DFT results

With DFT (PBEsol), we obtain for tetragonal Fe2CoNi (space group No. 123) a net magnetic moment of 1.8 μB/atom.
Calculations on tetragonal TaMoIn6 (space group No. 123) with DFT (PBE) yield a net magnetic moment of 0.1 μB/atom.
With r2SCAN meta-GGA, we obtain for cubic CaMn3Ir4O12 (space group No. 204) a net magnetic moment of 0.6 μB/atom.
With DFT (PBE), we obtain for a 2D sheet of Fe2SbCl a net magnetic moment of 1.3 μB/atom.
With PBE+U, we obtain for monoclinic Cu2CrNiO4 (space group No. 13) a net magnetic moment of 0.5 μB/atom.
With DFT-LDA, we obtain for hexagonal Rh3Co3Al2 (space group No. 187) a net magnetic moment of 0.0 μB/atom.
Calculations on cubic VCo3N (space group No. 221) with DFT (PBE) yield a net magnetic moment of 1.0 μB/atom.
With DFT (PBE), we obtain for tetragonal Mn2Rh7Cu19 (space group No. 123) a net magnetic moment of 0.0 μB/atom.